Formula & Symmetry & Method & Remark & ΔE$_f$ [eV/atom] \\
\hline
ZrTi2Hf2N5 & R3m & DFT-r2SCAN & - & -1.95 \\
NbWRh$_3$Co$_3$ intermetallic & P$\bar{4}$m2 & DFT-PBE & - & -0.24 \\
InAlS$_3$ (indium aluminum sulfide) & Cm & PBE+D3(BJ) & - & -0.85 \\
PbSi$_3$C$_3$Sn & P3m1 & PET-MAD-S 1.6 (machine-learned potential) & doubtful: it includes the strain energy of another functional's geometry & 0.21 \\